As2Te3(201) covered by InGaSb2(001) [zincblende (100)] was studied in r²SCAN+rVV10, where its work per unit area to separate the interface into two free surfaces equals 0.395 J/m2, its shortest interatomic distance across the interface equals 2.70 Å and its interface dipole potential step ΔV equals -0.196 eV.
Within r²SCAN+rVV10, TiSi2(001) (Fddd) covered by Mg(0001) is found to have a work per unit area to separate the interface into two free surfaces of 1.63 J/m2, a shortest interatomic distance across the interface of 2.60 Å and a Φ(Mg) − Φ(TiSi2) of 0.141 eV.
Within r²SCAN+rVV10, MgH2(100) covered by V8N(100) (remark: this method failed a lab check: work of separation) is found to have a work per unit area to separate the interface into two free surfaces of 2.83 J/m2.
SnO2(110) covered by TiS3(10-1) was studied in r²SCAN+rVV10, where its work per unit area to separate the interface into two free surfaces equals 0.486 J/m2, its shortest interatomic distance across the interface equals 2.34 Å and its interface dipole potential step ΔV equals -0.342 eV.